Computed values

crystal; space group; system; theory; result
CaFeOS; Cmc21; in the CaCoOS lattice; r2SCAN; "average distance from each atom to its closest neighbor 2.071 Å; avg. 1NN shell distance (Fe site) 1.854 Å"
Heusler NbCo2Al; -; -1.5% strain along [001], no Poisson relaxation; PBEsol; "average distance from each atom to its closest neighbor 2.539 Å; distance from aluminum to the closest atom in its first coordination shell 2.539 Å; maximum distance from Al to its first-shell neighbors 2.539 Å"
Sc4SiGeO10; I-4m2; under +4.5% shear between [110] and [001]; HSE06; "average distance from each atom to its closest neighbor 1.837 Å; distance from silicon to the closest atom in its first coordination shell 1.639 Å; maximum distance from Si to its first-shell neighbors 1.646 Å"
strontium metaborate; Cccm; in the CaB2O4 lattice; r2SCAN; "average distance from each atom to its closest neighbor 1.603 Å; mean Sr-site bond distance (CN = 8) 2.474 Å"